Calculated properties

crystal	case	method	remark	result
LaAlO₃ glass	reaction Al-O + NH3 → Al-NH2 + H-O of one molecule with one Al-O bond, at one 1.78 Å bond chosen for a low-energy saddle point, where the Al under attack has 4 O neighbours and the leaving O has 2 Al and 2 La, its other bonds lying at 99°, 109° and 136° to this one	r2SCAN+rVV10	this method missed its lab check on reaction energies; a learned potential made the glass; other bonds change too; the search is unsure in glasses with a metal; includes a lasting rearrangement of the glass	ΔE_r with respect to the isolated gas molecule and the empty glass host (exothermic if < 0) 0.28 eV
reaction CoCl2* + Si* → CoCl* + SiCl* on Co/Si-terminated CoSi(100) precovered with 13.7 Si per nm²	1.17 nm² of surface per periodic cell	RPBE//rev-vdW-DF2	this method puts whole depositions too far uphill; it may split as it lands; the surface itself rearranges; the layer rearranges into a higher form than its reference, and a lower one may exist	ΔE_r (each adsorbed species calculated separately) -1.13 eV